First-principles data

gas-phase dissociative attachment (e + Ti(OH)4 → OH⁻ + Ti(OH)3) was studied in B2GP-PLYP-D3(BJ)//ωB97X-D3(BJ) (remark: not checked against measurements), where its 0 K thermochemical threshold energy equals 2.79 eV. the reaction AsH(NH2)(g) + e⁻ → As(NH2)⁺(g) + H(g) + 2e⁻ was studied in ωB97M-V//ωB97X-D3(BJ) (remark: not checked against measurements), where its 0 K thermochemical threshold energy equals 10.34 eV. Within ωB97M-V//ωB97X-D3(BJ), the gas-phase dissociative ionization e⁻ + InMe(iBu) → InMe⁺ + iBu + 2 e⁻ (remark: not checked against measurements) is found to have a 0 K thermochemical threshold energy of 8.39 eV. Within CCSD(T)//ωB97X-D3(BJ), the gas-phase dissociative ionization e⁻ + Si(allyl)Cl3 → Si(allyl)Cl2⁺ + Cl + 2 e⁻ (remark: not checked against measurements) is found to have a 0 K thermochemical threshold energy of 11.80 eV.